DFT results

wurtzite gallium mononitride (P6_3mc), substitutional As on the N site adjacent to substitutional Mn on the Ga site, charge +1, spin 3/2, about Cs symmetry, nucleus: Ga with 4 N at 1.94 to 1.98 Å, 3.29 Å from the atom with the most spin, mean of 2 alike by HSE06 hybrid DFT (remark: the isotropic part lacks core polarization) => gallium-69 contact hyperfine constant 29.4 MHz, ⁶⁹Ga anisotropic hyperfine parameter b (A∥ = a + 2b) 1.65 MHz